Task: estimate the HSE result for an interstitial O atom close to the interface of a-Al₂O₃ with bixbyite-type In₂O₃(001) (7.5 Å into the bixbyite In2O3 from interface 1, bonded to 1 In + 2 O at charge +2, bonded to 4 In at charge -2) (remark: one site in one model; a metastable level; the defect moves or rebonds away from this site; its depth differs with its charge; this method missed its lab check).
Answer: position of the -1/-2 defect level above the bixbyite In₂O₃ valence band maximum 1.97 eV, transition level below conduction band of bixbyite In2O3 (-1/-2) 0.63 eV, Fermi level above the amorphous Al₂O₃ VBM at which charge states -1 and -2 have equal formation energy 2.06 eV and Ec − E(-1/-2), amorphous Al₂O₃ 3.38 eV